Simulation summary

compound & space group & case & functional & result \\
\hline
ScCuSi & P-62m & (11-21) slab, CuSi termination above Sc and, on the other side, 2 Si termination above 2 Sc & r2SCAN meta-GGA & average surface formation energy 1.61 J m-2; mean surface stress (fxx + fyy)/2 (tension positive) 0.9 N/m \\
Y2Ir3Si5 & Ibam & (110) slab, Si termination above 2 Ir and, on the other side, Y termination above 2 Si & r2SCAN meta-GGA & average surface formation energy 1.85 J m-2; mean surface stress (fxx + fyy)/2 (tension positive) 1.4 N/m \\
Ba3Cu2As4 & C2/m & (100) surface, ending in As over Cu and, on the other side, ending in Ba over As & r2SCAN+rVV10 & average surface formation energy 0.96 J m-2; mean surface stress (fxx + fyy)/2 (tension positive) 0.6 N/m \\
La3ZrSb5 & P6_3/mcm & (0001) slab, ZrSb (out of ZrSb2) termination above La3Sb3 and, on the other side, Sb (out of ZrSb2) termination above La3Sb3 & r2SCAN+rVV10 & average surface formation energy 1.09 J m-2; mean surface stress (fxx + fyy)/2 (tension positive) 0.2 N/m \\
SmCu4Ag & F-43m & (111) slab, Ag termination above Cu and, on the other side, 3 Cu termination above Sm & r2SCAN meta-GGA & average surface formation energy 1.47 J m-2; mean surface stress (fxx + fyy)/2 (tension positive) 0.7 N/m \\
Cu3Au-type HfIr3 & - & (100) slab, HfIr termination above 2 Ir and, on the other side, 2 Ir termination above HfIr & r2SCAN meta-GGA & average surface formation energy 3.19 J m-2; mean surface stress (fxx + fyy)/2 (tension positive) 2.9 N/m \\
LaPd2Ge2 & I4/mmm & (101) slab, La termination above Pd and, on the other side, Pd termination above Ge & r2SCAN meta-GGA & average surface formation energy 1.28 J m-2; mean surface stress (fxx + fyy)/2 (tension positive) 0.8 N/m \\
SrPd3O4 & Pm-3n & (111) slab, Sr termination above Pd3O4 and, on the other side, Pd3O4 termination above Sr & r2SCAN meta-GGA & average surface formation energy 1.49 J m-2; mean surface stress (fxx + fyy)/2 (tension positive) 0.9 N/m \\
Y3MgRuIr2Zn2 & Amm2 & (031) slab, Zn termination above Y and, on the other side, MgZn termination above RuIr2 & r2SCAN meta-GGA & average surface formation energy 1.37 J m-2; mean surface stress (fxx + fyy)/2 (tension positive) 1.5 N/m \\
CuIr2O6 & P4_2/mnm & (101) slab, Cu termination above O and, on the other side, O termination above O and Ir & r2SCAN meta-GGA & average surface formation energy 1.65 J m-2; mean surface stress (fxx + fyy)/2 (tension positive) 0.0 N/m \\
PrRu4Sb12 & Im-3 & (110) surface, ending in 2 Sb over Sb and, on the other side, ending in Ru2Sb2 over 2 Sb & r2SCAN meta-GGA & average surface formation energy 1.09 J m-2; mean surface stress (fxx + fyy)/2 (tension positive) 0.5 N/m \\
Cd2Sn2Sb3As & C2 & (110) slab, Sb termination above Sn and Sb and, on the other side, Cd termination above Sb & r2SCAN+rVV10 & average surface formation energy 0.61 J m-2; mean surface stress (fxx + fyy)/2 (tension positive) 0.3 N/m \\
Sr2Mn3Sb2O2 & I4/mmm & (001) slab, Sr termination above MnO2 and, on the other side, Sb termination above 2 Mn & r2SCAN meta-GGA & average surface formation energy 1.15 J m-2; mean surface stress (fxx + fyy)/2 (tension positive) 1.8 N/m \\
Cu4SnP10 & R3m & (02-21) slab, Cu3P termination above CuP3 and, on the other side, 3 P termination above Sn & r2SCAN meta-GGA & average surface formation energy 0.88 J m-2; mean surface stress (fxx + fyy)/2 (tension positive) 0.7 N/m \\
Mn13Si3 & P4mm & (101) surface, ending in Mn7Si over Mn6Si2 and, on the other side, ending in Mn6Si2 over Mn7Si & r2SCAN meta-GGA & average surface formation energy 1.64 J m-2; mean surface stress (fxx + fyy)/2 (tension positive) -0.6 N/m \\
Al8SbAs7 & F-43m & (100) slab, half a layer of Al termination above 4 As and, on the other side, half a layer of Al termination above SbAs3 & r2SCAN meta-GGA & average surface formation energy 1.11 J m-2; bulk CBM minus lowest unoccupied surface-state energy 0.23 eV; mean surface stress (fxx + fyy)/2 (tension positive) -0.2 N/m \\
NiPd4Al & Cmmm & (001) slab, Pd2Al termination above NiPd2 and, on the other side, NiPd2 termination above Pd2Al & r2SCAN meta-GGA & average surface formation energy 1.74 J m-2; mean surface stress (fxx + fyy)/2 (tension positive) 1.7 N/m \\
Ca3Ga3SbSi2O14 & P321 & (11-20) slab, 2 Ca termination above 2 O and, on the other side, Ga termination above 2 O & r2SCAN meta-GGA & average surface formation energy 1.52 J m-2; mean surface stress (fxx + fyy)/2 (tension positive) -0.6 N/m \\
Ca3Bi2O7 & Cmc2_1 & (201) slab, Bi termination above Bi and 2 O and, on the other side, Ca termination above 2 O & r2SCAN meta-GGA & average surface formation energy 0.82 J m-2; mean surface stress (fxx + fyy)/2 (tension positive) 1.0 N/m \\
Y5MgZn4 & P4/mmm & (100) slab, 5 Y termination above MgZn4 and, on the other side, MgZn4 termination above 5 Y & r2SCAN meta-GGA & average surface formation energy 1.32 J m-2; mean surface stress (fxx + fyy)/2 (tension positive) 1.1 N/m \\
SrV6O11 & P6_3/mmc & (10-10) slab, Sr (out of SrVO4) termination above O and, on the other side, VO4 (out of SrVO4) termination above 4 V & r2SCAN meta-GGA & average surface formation energy 1.59 J m-2; mean surface stress (fxx + fyy)/2 (tension positive) 1.2 N/m \\
SrNiGe3 & I4mm & (101) surface, ending in half a plane of Sr over Ge and Ni and, on the other side, ending in half a plane of Sr over Ge and Ge & r2SCAN meta-GGA & average surface formation energy 0.93 J m-2; mean surface stress (fxx + fyy)/2 (tension positive) 1.7 N/m \\
SrCa2Ag2Al7 & R-3m & (10-11) slab, Ca termination above Al and, on the other side, Ag termination above 2 Al & r2SCAN meta-GGA & average surface formation energy 0.98 J m-2; mean surface stress (fxx + fyy)/2 (tension positive) 1.0 N/m \\
HfNi4P2 & P4_2/mnm & (100) slab, Ni termination above Ni and P and, on the other side, Hf termination above Ni & r2SCAN meta-GGA & average surface formation energy 2.32 J m-2; mean surface stress (fxx + fyy)/2 (tension positive) 0.4 N/m \\
L10 VIr & P4/mmm & (100) surface, ending in Ir over V and, on the other side, ending in V over Ir & r2SCAN meta-GGA & average surface formation energy 2.92 J m-2; mean surface stress (fxx + fyy)/2 (tension positive) 1.4 N/m \\
Al4V2O9 & P-3c1 & (0001) slab, V termination above 3 O and, on the other side, Al termination above 3 O and Al & r2SCAN+U & average surface formation energy 1.60 J m-2; mean surface stress (fxx + fyy)/2 (tension positive) -2.2 N/m \\
Y2NiIr4Si3 & P-4m2 & (100) slab, YNiIr2Si termination above YIr2Si2 and, on the other side, YIr2Si2 termination above YNiIr2Si & r2SCAN meta-GGA & average surface formation energy 2.01 J m-2; mean surface stress (fxx + fyy)/2 (tension positive) 2.0 N/m \\
Ta4Rh5Sb5 & I-4 & (312) surface, ending in Ta2RhSb3 (out of Ta4Rh3Sb4) over Rh (out of RhSb) and Rh and, on the other side, ending in Sb (out of RhSb) over Ta2Rh3Sb (out of Ta4Rh4Sb4) and RhSb & r2SCAN meta-GGA & average surface formation energy 1.84 J m-2; mean surface stress (fxx + fyy)/2 (tension positive) 0.9 N/m \\
NiPt5 & P4/mmm & (100) slab, NiPt2 termination above 3 Pt and, on the other side, 3 Pt termination above NiPt2 & r2SCAN meta-GGA & average surface formation energy 2.13 J m-2; mean surface stress (fxx + fyy)/2 (tension positive) 2.3 N/m \\
Sc5SiSe4 & I4/m & (100) slab, Se termination above Sc and, on the other side, ScSe termination above ScSi & r2SCAN meta-GGA & average surface formation energy 0.80 J m-2; mean surface stress (fxx + fyy)/2 (tension positive) 1.2 N/m \\
CaFeTi2O6 & P4_2/nmc & (100) slab, Ca2Fe2O4 termination above 3 O and, on the other side, 3 O termination above O & r2SCAN+U & average surface formation energy 1.26 J m-2; mean surface stress (fxx + fyy)/2 (tension positive) 0.8 N/m \\
LaMn7O12 & Im-3 & (100) slab, 2 O termination above 2 O and 4 Mn and, on the other side, LaMn3O4 termination above 2 O & r2SCAN meta-GGA & average surface formation energy 1.48 J m-2; mean surface stress (fxx + fyy)/2 (tension positive) 2.3 N/m \\